crystal	symmetry	system	functional	remark	result
tetragonal scandium molybdenum oxide Sc2MoO6	P4_2/mnm, No. 136	-	r2SCAN	-	E_f -3.06 eV atom⁻¹
hexagonal Ti5Ga3 intermetallic	P6_3/mcm, No. 193	-	r2SCAN	-	elastic shear modulus 86 GPa; Young modulus 211 GPa
Ba2Pa2Hf2SbN6	I4/mmm	-	r2SCAN+rVV10	the magnetic order is undecided	site magnetic moment (max.) 0.32 μB; μ_0M 0.05 T; Fermi-level spin polarization magnitude 100 %; energy by which FM order is favored over the best competing order -0.9 meV per magnetic atom
KBa4GeSe4	P-42m	-	r2SCAN	-	net magnetization 0.00 Bohr magnetons per atom
tetragonal RhPd2Al2Bi intermetallic	P4/nmm, No. 129	-	PBEsol	-	incompressibility 104 GPa
Ti8P9	C2/m	(100) surface	r2SCAN	-	surface formation energy 1.23 J/m²
monoclinic copper tantalum oxide Cu3Ta4O12	C2/m, No. 12	-	r2SCAN+U	-	incompressibility 93 GPa
CuCrO4	Imma	-	r2SCAN+U	-	elastic shear modulus 26 GPa; Young modulus 69 GPa
weberite-type Sm3TaO7	Cmcm, No. 63	-	PBE0	-	E_f -3.50 eV atom⁻¹
triclinic FeGe16Si6O44(PO4)	P1, No. 1	-	r2SCAN	-	E_f -2.08 eV atom⁻¹
monoclinic Co5Pt4Ga3 intermetallic	C2/m, No. 12	(1 0 0) surface	r2SCAN	-	work function φ 4.86 eV
monoclinic GdSc23SbTe11S24	Pm, No. 6	-	r2SCAN+rVV10	-	cell volume per atom 25.1 Å³ per atom